First-principles data

We ran r2SCAN ΔSCF on r2SCAN+rVV10 geometries on a Ga atom (bonded to 3 C, and to O of the surface) of intact adsorbed GaMe3 on bare monoclinic HfO2(001) (coverage 0.95 per nm²) (remark: not checked against measurements; the surface is metastable, as it has a lower form) and found that its ΔE<sub>B</sub>(Ga 2p3/2) with Ga bonded to 3 C in gas-phase GaMe3 as zero is -1.04 eV, its initial-state part of the Ga 2p3/2 shift relative to Ga bonded to 3 C in gaseous GaMe3 is 0.29 eV and its core-hole screening contribution to the Ga 2p3/2 BE shift, referenced to Ga bonded to 3 C in gaseous TMG is -1.33 eV.
When Al5 cluster adsorbed on Si(111) with 1 ML H (H to top Si atom ratio of 1:1) (lowest total energy among the structures sampled, no cluster-surface reaction) is calculated with r2SCAN+rVV10 (remark: this method missed its lab check; the intact adatom is only metastable; a larger cell may hold a lower, longer shape; rests on an intact structure that is metastable against reacting with the surface; the heaped form may be barely stable, or a saddle), the −E<sub>form</sub> per atom of the adsorbed cluster, relative to isolated adatoms (positive = stable) is 1.16 eV and the detachment energy of one atom to an isolated adatom is 1.43 eV.
When a Zn atom (bonded to 4 O; 3.12 Å from the defect) at interstitial H (charge -1; as a hydroxyl; nearest metals In at 2.4 Å, In at 2.6 Å, Zn at 2.6 Å, Zn at 2.8 Å and Ga at 2.9 Å) in amorphous InGaZnO4 (cooled at 270 K/ps) is calculated with r²SCAN (remark: such values missed their lab check; a learned potential made the glass; it may ionize in a larger cell; metals trap two of the electrons, and in HSE06 such forms are almost never as stable as charge +1; includes a lasting rearrangement of the glass), the ⁶⁷Zn C_Q is 23.2 MHz and the η<sub>Q</sub> is 0.77.
We ran harmonic transition-state theory on optB88-vdW//rev-vdW-DF2 on the reaction Si2H6* → SiH3SiH2* + H* on Ir(211) precovered with 12.8 F per nm² (1.09 nm² cell) (remark: the same calculation in rev-vdW-DF2 missed its lab check on clean surfaces' barriers; the layer rearranges into a higher form than its reference, and a lower one may exist; an adsorbate has partly split; an adsorbed state may be short-lived; the barrier may be too low, as DFT didn't follow the whole path; an earlier saddle may be higher) and found that its log10 of the reverse rate coefficient in s⁻¹ per surface site at 300 °C, for unit coverages of the reacting species is 4.1.
When W<sub>Hf</sub>–F<sub>O</sub> in HZO (HfZrO<sub>4</sub>) in Pc (polar orthorhombic phase, Hf and Zr in alternate (001) planes, charge -1, spin 1, on the O site with 2 Hf and 1 Zr at a mean 2.11 Å, about C1 symmetry, nucleus: Zr with 7 O at 2.07 to 2.34 Å and 1 W at 2.81 Å, 2.81 Å from the atom with the most spin) is calculated with HSE (remark: hardly checked against measurements for such a metal; the isotropic part is numerically unsure by about 3 MHz; the isotropic part lacks core polarization), the a<sub>iso</sub>(⁹¹Zr) is 0.51 MHz.
We ran r2SCAN+rVV10 on the reaction O-AlEt(OH)* + H2O → O-Al(OH)2* + C2H6 (co-reactant's ligand exchange; following O-H* + AlEt3 → O-AlEt2* + C2H6 and then O-AlEt2* + H2O → O-AlEt(OH)* + C2H6; the grafted Al is bonded to one O and one OH of the surface) on hydroxylated α-cristobalite SiO<sub>2</sub>(101) (single silanols, 4.9 OH/nm²) (A<sub>cell</sub> = 1.63 nm²) (remark: not checked against measurements; includes a rearrangement of the surface) and found that its energy change on reactant adsorption (adsorbed minus separated) is -1.11 eV.
We ran PBEsol ΔSCF on r2SCAN+rVV10 geometries on a C atom (in C2H5O; bonded to 3 H and C) of reacted EtOH (split into C2H5O (on Ti) and H (on Ti)) on bare Ti(0001) (coverage 0.84 per nm²) (remark: not checked against measurements; other products may be lower) and found that its core-level C 1s binding-energy shift (relative to C bonded to 3 H and C in gaseous EtOH, after adding the adsorbate-free surface's work function) is -1.12 eV.
When Mg-doped monoclinic Hf<sub>0.5</sub>Zr<sub>0.5</sub>O<sub>2</sub> (P21/c) with 3.12% of cation sites doped, charge-compensating O vacancies on 1.56% of O sites and uncompensated O vacancies on a further 1.56% (σ = 0, single SQS configuration, Zr<sub>16</sub>Hf<sub>15</sub>MgO<sub>62</sub>) is calculated with r2SCAN+rVV10, the density is 7.738 g cm⁻³ and the ω<sub>eff</sub> of the polar phonons is 349 cm⁻¹.
When Si<sub>2</sub>H<sub>6</sub>* → 2 SiH<sub>3</sub>* on F-precovered Mo(110) (7.1 F/nm²) (slab cell with a surface area of 1.12 nm²) is calculated with harmonic transition-state theory on rev-vdW-DF2 (remark: this method missed its lab check on clean surfaces' barriers; the layer rearranges into a higher form than its reference, and a lower one may exist; an adsorbate has partly split; an adsorbed state may be short-lived; it may split as it lands; no saddle, and the path may rise further), the 200 °C forward rate constant, log10(k/s⁻¹) is 9.4, the 300 °C forward rate constant, log10(k/s⁻¹) is 10.0 and the 400 °C forward rate constant, log10(k/s⁻¹) is 10.4.
We ran r2SCAN+rVV10 on the reaction O-H* + InMe2(dmp) → O-InMe(dmp)* + CH4 (first ligand exchange; dmp = 3-dimethylaminopropyl) on hydroxylated bixbyite In2O3(111), with 3.4 bridging OH per nm² (1.78 nm² cell) (remark: not checked against measurements) and found that its net reaction energy including product desorption, from separated reactants to separated products is -1.66 eV, its overall reaction energy at the best site found, separated reactants to separated products is -2.21 eV, its ΔE<sub>rxn</sub> from the separated reactants to the adsorbed products, prior to desorption is -1.90 eV and its energy of desorption of the gaseous product is 0.25 eV.
We ran r²SCAN on an O atom (of a hydroxyl; neighbours Ga at 1.89 Å (which has 4 O), In at 2.16 Å (5 O), In at 2.61 Å (6 O); H at 1.040 Å; 1.04 Å from the defect) at interstitial H (charge +1; as a hydroxyl; nearest metals Ga at 2.4 Å, Ga at 2.7 Å, In at 2.8 Å, In at 2.8 Å and In at 2.8 Å) in amorphous indium gallium oxide with an atomic In:Ga ratio of 1:1 (remark: such values missed their lab check; a learned potential made the glass) and found that its ¹⁷O C_Q is 3.53 MHz and its η<sub>Q</sub> is 0.52.
When Si on C's site next to interstitial C in 4H-SiC in P63mc (4H polytype, charge +1, spin 1/2, on the quasi-cubic site of C, about Cs symmetry, nucleus: Si with 4 C at 1.80 to 1.89 Å, 1.8 Å from the atom with the most spin) is calculated with HSE (remark: this charge is never the stable one; the isotropic part lacks core polarization), the isotropic part of the ²⁹Si hyperfine tensor is 24.4 MHz and the A<sub>dip</sub>(²⁹Si) (A∥ = A<sub>iso</sub> + 2A_dip) is 0.80 MHz.
When a gain peak (mostly the antisymmetric deformation of CH3 bonded to N; the highest in wavenumber of 3 such) in the infrared difference spectrum (after less before, reacting groups only, field normal to the surface, 20 cm-1 line width) of the step Hf(NMe2)4 → Hf(NMe2)3* + NMe2* on adsorbate-free Ru(0001) (1.0 nm² per periodic cell) is calculated with r2SCAN+rVV10 (remark: such values missed their lab check in r2SCAN+rVV10; the product may have lower forms), the harmonic vibrational frequency is 1483 cm⁻¹.
We ran HSE on Vac<sub>B</sub>–Si<sub>B</sub> in zinc-blende boron nitride (charge +1, spin 3/2, about Cs symmetry, nucleus: B with 4 N at 1.53 to 1.58 Å, 1.53 Å from the atom with the most spin) and found that its C<sub>Q</sub>(¹¹B) is 0.26 MHz, its quadrupolar asymmetry parameter η<sub>Q</sub> is 0.47, its spin-up minus spin-down electron count in the atom's Voronoi cell is -0.003 electrons, its PAW-sphere s spin population of the atom is -0.004 electrons and its atomic p spin population ρ<sub>p</sub> (PAW sphere) is -0.010 electrons.
We ran r2SCAN-D4/SMD//B3LYP-D4 on the aqueous oxidation of the Si-Si bond of Si(OH)3-Si(SiH3)(GeH3)2 (a cluster model of SiGe) by peracetic acid (3 further explicit waters, etchant at 1 mol/L, multistep oxidation) (remark: this method missed its lab check; in ωB97M-V/SMD it lies below a neighboring minimum, so is no barrier from that side) and found that its ΔG of TS2 vs. separated reactants (H transfer, 25 °C) is 36.9 kJ mol⁻¹.
We ran HSE on Y<sub>La</sub>–Y<sub>La</sub> in hexagonal lanthanum oxide in P-3m1 (charge +1, spin 1/2, about Cs symmetry, nucleus: La with 7 O at 2.35 to 2.74 Å, 4.76 Å from the atom with the most spin) and found that its spin-up minus spin-down electron count in the atom's Voronoi cell is 0.003 electrons and its atomic p spin population ρ<sub>p</sub> (PAW sphere) is 0.002 electrons.